Simulation summary

compound & space group & case & functional & remark & Si-29 contact hyperfine constant [MHz] & anisotropic HF interaction constant b for ²⁹Si (defined by A∥ = a + 2b) [MHz] \\
\hline
diamond cubic elemental silicon & Fd-3m, #227 & In–vacancy pair (In_Si–Va_Si), charge -2, spin 1/2, about C2h symmetry, nucleus: Si with 4 Si at 2.35 to 2.36 Å, 3.91 Å from the atom with the most spin, mean of 4 alike & HSE06 & the isotropic part lacks core polarization & -9.27 & -1.93 \\